Within HSE06 on r2SCAN+rVV10 geometries, Pca2₁ Hf0.5Zr0.5O2 with 6.25% Gd on cation sites, compensated by vacancies on 1.56% of O sites (in-plane cell vectors of the polar phase's (001) plane scaled by -1% biaxial strain, own orientation of lowest energy, one special quasi-random Hf15Zr15Gd2O63 cell) (remark: not checked against measurements; 4f levels left out) is found to have a theoretical energy gap (counting any defect levels) of 4.89 eV.

La-substituted Ga0.75Sc0.25N in the zinc blende structure, with a La cation site fraction of 16.7% (zero external stress, random alloy modelled by one Ga28Sc12La8N48 SQS) was studied in LDA (remark: the same calculation in HSE06 missed its lab check), where its theoretical energy gap (counting any defect levels) equals 1.71 eV.

monoclinic (P21/c) ZrO2 where Y and Sc occupy 6.25% and 6.25% of the cation sites and compensating vacancies occupy 3.12% of the O sites (zero external stress, random alloy modelled by one Zr28Y2Sc2O62 SQS) was studied in HSE06 (remark: not checked against measurements), where its theoretical energy gap (counting any defect levels) equals 5.29 eV.

Within PBEsol, polar orthorhombic (Pca21) HfO2 with Si on 6.25% of the cation sites (clamped to the polar phase's (001) plane at -3% biaxial strain, in its own lowest orientation, one quasi-random Hf30Si2O64 cell) (remark: not checked against measurements) is found to have a theoretical energy gap (counting any defect levels) of 4.27 eV.

Within LDA, Gd-doped rocksalt AlN with 16.7% of the cation sites substituted (zero external stress, random alloy modelled by one Al40Gd8N48 SQS) (remark: the same calculation in HSE06 missed its lab check; 4f levels left out) is found to have a theoretical energy gap (counting any defect levels) of 1.78 eV.

Within HSE06 on r2SCAN+rVV10 geometries, monoclinic (P21/c) ZrO2 with Mg on 3.12% of the cation sites and compensating vacancies on 1.56% of the O sites (clamped to the polar phase's (001) plane at -1% biaxial strain, in its own lowest orientation, one quasi-random Zr31MgO63 cell) (remark: not checked against measurements) is found to have a theoretical energy gap (counting any defect levels) of 5.21 eV.

polar orthorhombic HfO2 whose cation sites are 3.12% Y and 3.12% Sc, with 1.56% of the O sites vacant to compensate (zero stress, single Hf30YScO63 SQS, lowest-energy unconstrained switching path found, 32 f.u. reversed) was studied in HSE06 on r2SCAN+rVV10 geometries, where its theoretical energy gap (at the transition state) equals 5.07 eV.

Within LDA, orthorhombic Pca2₁ HfO2 with Zr on 25% of cation sites, the dopants ordered in consecutive neighbouring cation planes perpendicular to the polar phase's a axis (variable-cell relaxation to zero stress, Hf24Zr8O64 supercell) is found to have a theoretical energy gap (counting any defect levels) of 4.16 eV.